Calculated properties

Crystal  Symmetry  Case  Functional  Remark  Result  expt.
cubic TaRuAs  F-43m  -  B3PW91  -  computed bandgap 1.7 eV  -
trigonal SrLa2Se3  P-3m1  -  HSE06  -  wavenumber of the lowest-lying optical phonon at the Brillouin zone centre (negative if imaginary) 81.21 1/cm  -
Sr3Zn3BiAs2H3  R3  at 10 GPa  PET-OMat-S (machine-learned potential)  -  wavenumber of the lowest-lying optical phonon at the Brillouin zone centre (negative if imaginary) 74.82 1/cm  -
tetragonal BaCa3Se4  P4/mmm  pressure: 2 GPa  r2SCAN  -  computed bandgap 2.3 eV  -
tetragonal K3AgBr2  I4/mmm  -  HSE06  -  ρ 2.698 g/cc; mean nearest-neighbour distance 3.337 Å; lattice constant a 4.809 Å; c-axis lattice parameter 20.49 Å; average K-site bond length (6 nearest neighbors) 3.406 Å  -
orthorhombic Cu2Ag3  Immm  at the lattice parameters of Au2Ag3  r2SCAN  -  wavenumber of the lowest-lying optical phonon at the Brillouin zone centre (negative if imaginary) 33.39 1/cm  -
tetragonal TiMg  P4/nmm  -  PET-MAD-S 1.6 (machine-learned potential)  -  volume per atom 20 A^3/atom  -
rhombohedral Ga2PSb  R3m  (0001)-plane biaxial strain: +2.4%  r2SCAN  -  lattice constant a 4.200 Å; c-axis lattice parameter 39.81 Å; ρ 4.787 g/cc; mean nearest-neighbour distance 2.473 Å; shortest bond length from Sb to its first coordination sphere 2.604 Å; distance from antimony to the furthest atom in its first coordination sphere 2.658 Å  -
hexagonal IrZnGa  P-62m  -  PBEsol  -  room-temperature resistivity 22 μΩ cm  -
trigonal IrNiCu  P3m1  -  r2SCAN  without LO-TO splitting  maximum zone-center phonon frequency (no LO-TO splitting) 274 1/cm  -
rhombohedral fluorine  R-3m  pressure: 4.5 GPa  r²SCAN+D3(BJ)  doubtful  computed direct gap E_g,dir 2.939 eV  -
rhombohedral Rb3YCl6  R-3  -  r²SCAN+rVV10  -  enthalpy of formation -2.5 eV per atom  -
rhombohedral CdZn3Pb2O8  R-3m  -  PBEsol  -  wavenumber of the lowest-lying optical phonon at the Brillouin zone centre (negative if imaginary) 82.34 1/cm  -
L21 TaCo2Al  -  -  WC  -  volume per atom 13 A^3/atom  -
trigonal IrAgCu2Al4  P3m1  -  HISS+SOC  -  computed bandgap 0.0 eV  -
trigonal Sr3SSe2  P-3m1  -  optB86b-vdW  -  enthalpy of formation -2.2 eV per atom  -
trigonal BaAl2C2  P-3m1  at the lattice parameters of SrAl2C2  LDA  -  electronic density of states near the Fermi level (within about 0.2 eV) 0.245 states/eV per atom  -
GeNH6F  R3m  -  r²SCAN+D3(BJ)  -  computed direct gap E_g,dir 5.359 eV  -
monoclinic Cd3PBrI2  Pm  uniaxial strain ∥ [010]: -1.5%  PBEsol  without LO-TO splitting  maximum zone-center phonon frequency (no LO-TO splitting) 349 1/cm  -
orthorhombic CaLaRu4P4  Cmmm  -  r²SCAN-L  -  electronic density of states near the Fermi level (within about 0.4 eV) 0.411 states/eV per atom; alloy formation enthalpy from the I4/mmm parent compounds CaRu2P2 and LaRu2P2 4.797 meV atom⁻¹  -
tetragonal Ta4NiCo  I422  uniaxial strain ∥ [001]: +0.5%  PBEsol  -  electronic density of states near the Fermi level (within about 0.2 eV) 0.939 states/eV per atom; energy relative to the unstrained structure 0.397 meV atom⁻¹; stress along the uniaxial loading direction (positive for tension) 1.615 GPa  -
Mg2GaPN4  Pmn21  +0.8% biaxial strain in the (001) plane  M05  -  computed bandgap 5.1 eV  -
MgCd2S2Se  Imm2  at 3 GPa  LDA  -  volume per atom 23 A^3/atom  -
trigonal GaGeO3  P-31m  -  PET-OMat-S (machine-learned potential)  -  K_0 112 GPa  -
trigonal RbPtO6I  P312  -  N12-SX  -  computed direct gap E_g,dir 3.960 eV  -
orthorhombic arsenic pentasulfide  Fdd2  -  PBEsol  -  hole effective mass (harmonic mean over directions) 0.798 m0; G_VRH 6.18 GPa; VRH Young's modulus 14.81 GPa; Voigt-Reuss-Hill Poisson ratio ν_VRH 0.198; longitudinal acoustic velocity (polycrystalline average) 2.464 km/s  As2S5 (amorphous): longitudinal speed of sound = 2.22 km/s
trigonal AlAsSiSe  P3m1  uniaxial strain ∥ [11-20]: +1%  rVV10  without LO-TO splitting  maximum zone-center phonon frequency (no LO-TO splitting) 475 1/cm  -
rhombohedral CsNaLiAs  R3m  -  PET-OMAD-S+D3(BJ) (machine-learned potential)  -  enthalpy of formation -0.5 eV per atom  -
monoclinic AuNO2F6  P2/m  -  r²SCAN+D3(BJ)  -  length of lattice vector b 5.519 Å; ρ 4.590 g/cc; β angle of the conventional unit cell 91.37 °; shortest bond length from Au to its first coordination sphere 1.907 Å; distance from gold to the furthest atom in its first coordination sphere 1.909 Å  -
A15 niobium-tin  Pm-3n  uniaxial strain ∥ [111]: +2%  rSCAN  -  computed bandgap 0.0 eV  unstrained Nb3Sn (A15, Pm-3n): band gap = 0 eV (a metal, no gap)
trigonal BaMgPd2Zn2  P-3m1  (11-20)-plane biaxial strain: -0.5%  PBEsol  without LO-TO splitting  maximum zone-center phonon frequency (no LO-TO splitting) 244 1/cm  -
tetragonal RaAuSeF  P4/nmm  (110) biaxial strain, ε_∥ = -1.5%, ε_⊥ = 0  HSE06  -  computed direct gap E_g,dir 1.127 eV; energy relative to the unstrained structure 3.770 meV atom⁻¹; mean biaxial stress (tension positive) -1.784 GPa  -